Calculated properties

A Si atom (bonded to 1 O at 1.71 Å and 3 Si at 2.33 to 2.41 Å; 4.4 Å from the defect's centre; 2.7 Å into the Si from the interface) at a regular Si-Si bond with added H (charge +1; 1.9 Å into the Si from the interface) in a stack of Si(001)–SiO₂ interface model 2 was studied in HSE06 ΔSCF (remark: atoms' shifts narrowly missed their lab check; one small model of the interface; the frozen core made Si's shifts 12% too large in test molecules), where its Si 2p binding energy shift with respect to the same atom without the defect equals 0.34 eV.